Compound, Symmetry, System, Functional, Remark, Isotropic HFCC of ²⁹Si [MHz], Axial component b of the ²⁹Si hyperfine tensor (A∥ = a + 2b) [MHz]
4H-carborundum, -, "defect pair of an aluminum atom occupying a silicon lattice site and antisite silicon on the carbon sublattice, 4H polytype, charge 0, spin 1/2, on the quasi-cubic site of C and the quasi-cubic site of Si, about C3v symmetry, nucleus: Si with 4 C at 1.87 to 1.92 Å, 4.73 Å from the atom with the most spin, mean of 3 alike", DD-PBE0 on HSE06 geometries, the isotropic part lacks core polarization, -10.9, -2.51
zinc-blende SiGe, F-43m, "Re on Si's site, an ordered alloy, charge 0, spin 1/2, about D2d symmetry, nucleus: Si with 4 Ge at 2.40 Å, 7.85 Å from the atom with the most spin, mean of 4 alike", DD-PBE0 on HSE06 geometries, the isotropic part lacks core polarization, 1.48, 0.13
diamond cubic elemental silicon, -, "defect pair of a substitutional germanium dopant and a substitutional selenium dopant, charge +1, spin 1/2, about C3v symmetry, nucleus: Si with 3 Si at 2.34 to 2.35 Å and 1 Se at 2.51 Å, 4.21 Å from the atom with the most spin, mean of 3 alike", PBEsol on HSE06 geometries, probably depends on the cell's size; the isotropic part lacks core polarization, -13.5, -9.51
beta-trisilicon tetranitride, -, "defect pair of an aluminum atom occupying a silicon lattice site and a hafnium atom occupying a silicon lattice site, charge 0, spin 1/2, about Cs symmetry, nucleus: Si with 4 N at 1.69 to 1.77 Å, 3.39 Å from the atom with the most spin, mean of 2 alike", DD-PBE0 on HSE06 geometries, the isotropic part lacks core polarization, 4.63, -0.49
sinoite (disilicon dinitride oxide), -, "defect pair of a carbon atom occupying a nitrogen lattice site and a carbon atom occupying a nitrogen lattice site, charge -1, spin 1/2, about C1 symmetry, nucleus: Si with 1 O at 1.64 Å, 2 N at 1.72 to 1.73 Å and 1 C at 1.79 Å, 1.79 Å from the atom with the most spin", r2SCAN on HSE06 geometries, the isotropic part lacks core polarization, 30.8, -1.40